Computed values

At the r2SCAN, from the Fermi surface level, LiY2Mg2AlB12 (Pnma) shows a mean plasma frequency of 3.04 eV. At the an optimally tuned hybrid (PBE-based) level, GeO2 (Pbcn) shows a tuned share of exact exchange at short range of 27.0 % and a spread of the Wannier function that it's tuned on of 0.79 Å².